Calculated properties

TiVO4(OH) (space group P21/c) by r2SCAN+U+rVV10 -> bulk elastic modulus 70 GPa
tetragonal TiNbS (titanium niobium sulfide) (space group P4/nmm, no. 129) by r2SCAN -> bulk elastic modulus 64 GPa
trigonal CsZr5O2N4 (space group P-3m1, no. 164) by r2SCAN -> bulk elastic modulus 173 GPa
hexagonal Nb-Fe-Al compound Nb2Fe3Al (space group P6_3/mmc, no. 194) by r2SCAN -> bulk elastic modulus 164 GPa